First-principles data

formula  symmetry  method  result
CsPaF6  Cmme  PBEsol  D_calc 5.08 g/cc
trigonal Sn2Ge5Te2I10  P-3m1  HSE06  calculated energy gap 0.7 eV
orthorhombic Fe2Te  Cmcm  r2SCAN+rVV10  formation energy 0.0 eV per atom
tetragonal Zn4Cu2Pt3Pd3  P4/mmm  r2SCAN  magnetic moment per atom 0.0 μ_B/atom
Cs2AlCrF6  Fm-3m  r2SCAN+U  formation energy -3.1 eV per atom
trigonal AlMgLaSi2  P3m1  r2SCAN  calculated energy gap 0.0 eV
orthorhombic Ta2ON2  Pnma  r2SCAN  average volume per atom 10 Å^3/atom
CsCu3S2  P-3m1  r2SCAN  D_calc 3.93 g/cc; ΔE vs. competing phases -36 meV atom⁻¹; cohesive energy (E_coh) 3.67 eV per atom